| Crystal | Case | Method | Remark | Activation barrier with respect to the separately adsorbed reactants [eV] |
|---|---|---|---|---|
| NH3(a) + O(a) → NH2(a) + OH(a) on NiAl(100) (Al-terminated) | - | optB88-vdW//rev-vdW-DF2 | the same calculation in rev-vdW-DF2 missed its lab check; a lower minimum lies just before the saddle | 0.04 |
| reaction Rh(CH2CHCHCH2)(Cp)* + O* → Rh(CH2CHCCH2)(Cp)* + OH* on Rh(111) precovered with 10.2 O per nm² | in-plane cell area 1.57 nm² | rev-vdW-DF2 | this method missed its lab check on clean surfaces' barriers; an adsorbate's ring lies on the surface, and has nearly left its metal; the barrier may be too high, as the path starts above the reactants' lowest state | 1.90 |
| reaction Hf(MeCp)* + H* → Hf* + MeCpH* on Si-terminated HfSi(210) (axes b < c < a) | MeCpH: 1-methylcyclopentadiene | optB88-vdW//rev-vdW-DF2 | the same calculation in rev-vdW-DF2 missed its lab check; only an estimate, as no saddle converged | 2.71 |
| reaction Cu(acac)2* + H* → Cu(acac)* + Hacac* on Al/Cu-terminated θ-CuAl2(101) | Hacac: acetylacetone (enol), acac: acetylacetonate | rev-vdW-DF2 | this method missed its lab check; the path may rise further; the barrier may be far too high, as the path may not begin at the reactant's lowest pose; only an estimate, as no saddle converged | 1.34 |
| ALD surface step H2O2* + Cl* → OOH* + HCl* on Ir(111) with 7.8 nm⁻² of preadsorbed Cl | in-plane cell area 1.03 nm² | optB88-vdW//rev-vdW-DF2 | the same calculation in rev-vdW-DF2 missed its lab check on clean surfaces' barriers; the layer rearranges into a higher form than its reference, and a lower one may exist; the barrier may be too high, as the path starts above the reactants' lowest state; the saddle has no imaginary mode on a rigid slab; the search may have missed a lower arrangement of the layer; the saddle is mainly another motion than the bond's breaking; a reactant or product has no intact minimum | 1.17 |
| the reaction MoCp2* + H* → Mo(Cp)* + CpH* on Si-terminated hexagonal MoSi2(10-11) | - | RPBE//rev-vdW-DF2 | the surface itself rearranges; the path may rise further; only an estimate, as no saddle converged | 1.28 |
| reaction Ru(CH2CHCHCH2)(PhEt)* + O* → Ru(CH2CHCHCH2)* + cyclo[C(CH2CH3)(O)CHCHCHCHCH]* on Ru(0001) | PhEt: ethylbenzene | RPBE//rev-vdW-DF2 | a bond is so stretched that an adsorbate may be little more than its pieces; the saddle is only one stage's, and another may be higher; a lower path, on which other bonds change too, may exist; the barrier may be far too high, as the path may not begin at the reactant's lowest pose; the path may not begin at the reactant's pose; DFT didn't follow the whole path | 1.96 |
| surface reaction H2* + I* → HI* + H* on the Si-terminated Mo5Si3(110) surface | - | r2SCAN+rVV10//rev-vdW-DF2 | the same calculation in rev-vdW-DF2 missed its lab check | 1.40 |
| reaction Mo(CH2CHCH2)Cp(CO)2* + O* → Mo(CH2CCH2)Cp(CO)2* + OH* on Mo(321) precovered with 10.8 O per nm² | in-plane cell area 1.67 nm² | optB88-vdW//rev-vdW-DF2 | the same calculation in rev-vdW-DF2 missed its lab check on clean surfaces' barriers; an adsorbed state may be short-lived; it may split as it lands; the barrier may be far too high, as the path may not begin at the reactant's lowest pose | 3.24 |
| elementary step TiCl4(ads) + Al(ads) → TiCl3(ads) + AlCl(ads) on Al-terminated Al3Ti(110) at a precoverage of 17.1 Al nm⁻² | in-plane cell area 1.4 nm² | r2SCAN+rVV10//rev-vdW-DF2 | the same calculation in rev-vdW-DF2 missed its lab check on clean surfaces' barriers; includes a transfer of charge that depends on the cell, and is probably overstated; the surface itself rearranges; the layer rearranges into a higher form than its reference, and a lower one may exist; the path may rise further; only an estimate, as no saddle converged | 0.07 |
| CH2C(O)O* + O* -> CHC(O)O* + OH* on Pt (111) | - | r2SCAN+rVV10//rev-vdW-DF2 | the same calculation in rev-vdW-DF2 missed its lab check | 1.62 |
| reaction Ti(CH3)Cl3* + Al* → Ti(CH3)Cl2* + AlCl* on Al-terminated γ-TiAl(110) precovered with 17.5 Al per nm² | in-plane cell area 1.37 nm² | optB88-vdW//rev-vdW-DF2 | the same calculation in rev-vdW-DF2 missed its lab check on clean surfaces' barriers; only an estimate, as no saddle converged; the top lies below the separated reactants or products | -0.03 |
| the reaction Zn(C2H5)2* + WO2Cl2* → Zn(C2H5)2Cl* + WO2Cl* on W(110) | - | RPBE//rev-vdW-DF2 | a pose with a barely broken bond is lower; the path's real top is probably higher; only an estimate, as no saddle converged | 2.14 |
| the reaction Ti(N(CH3)2)3(Cp)* + H* → Ti(N(CH3)2)3* + CpH* on Si-terminated C54-TiSi2(111) precovered with 13.2 H per nm² | 1.82 nm² cell | r2SCAN+rVV10//rev-vdW-DF2 | the same calculation in rev-vdW-DF2 missed its lab check on clean surfaces' barriers; the surface itself rearranges; the layer rearranges into a lower form than its reference; the layer has a lower arrangement that the search missed; the search may have missed a lower arrangement of the layer; may include a further rebuilding of the surface; the barrier may be too low, as DFT didn't follow the whole path; only an estimate, as no saddle converged | 1.41 |
| the reaction Me-amd* + CH3CH2OH* → HMe-amd* + CH3CH2O* on Co(0001) | HMe-amd: N,N'-dimethylacetamidine, Me-amd: N,N'-dimethylacetamidinate | rev-vdW-DF2 | this method missed its lab check | 0.10 |
| HCl* + O* → OH* + Cl* on the mixed aluminum–ruthenium-terminated (110) surface of RuAl | - | optB88-vdW//rev-vdW-DF2 | the same calculation in rev-vdW-DF2 missed its lab check; the top lies below the separated reactants or products | -0.04 |
| the reaction Hf(CH3)2* + H* → Hf(CH3)* + CH4* on Hf/N-terminated HfN(100) | - | rev-vdW-DF2 | this method missed its lab check; only an estimate, as no saddle converged | 1.24 |
| surface reaction AlH(CH3)2Cl* + NiCl* ⟶ AlH(CH3)Cl* + Ni(CH3)Cl* on the Al-terminated Ni2Al3(10-11) slab | - | optB88-vdW//rev-vdW-DF2 | the same calculation in rev-vdW-DF2 missed its lab check | 0.90 |
| reaction ZrCpCl3* + Al* → ZrCpCl2* + AlCl* on Al-terminated D023-ZrAl3(110) | - | rev-vdW-DF2 | this method missed its lab check | 0.58 |
| the reaction Al(CH3)3* + NiCl2* → Al(CH3)3Cl* + NiCl* on Ni(111) | - | optB88-vdW//rev-vdW-DF2 | the same calculation in rev-vdW-DF2 missed its lab check; only an estimate, as no saddle converged | 0.49 |
| surface step TiCl4* + H* → TiCl3* + HCl* on the Si/Ti-terminated (0001) face of Ti5Si3 | - | rev-vdW-DF2 | this method missed its lab check; the program warned about an electronic state; a much lower path may exist; the path's real top is probably higher; only an estimate, as no saddle converged | 2.53 |